{"formula": "thermal ALD of iridium on Ir(100) with Ir(CH2CHCH2)3 as the precursor, followed by O2 and then H2", "case": "doses: 10 Pa for 2 s then 100 Pa for 10 s then 100 Pa for 10 s, with 5 s purges", "xc": "a mean-field microkinetic model on rev-vdW-DF2 (worse than guessing on published processes)", "remark": "this model missed its lab check; the model has no sink for the precursor's carbon, so any that stays limits growth; self-limited growth; the cycles swing, perhaps falsely, and their mean is taken", "net areal density of Ir atoms added per cycle at 100 °C [atoms/nm²]": 0.77}